Computed values

With vdW-DF3-opt2, we obtain for the (110) surface of CuBi3O6 (space group P2/m) (6.3 Å film) a conduction band minimum below the vacuum level of 4.55 eV.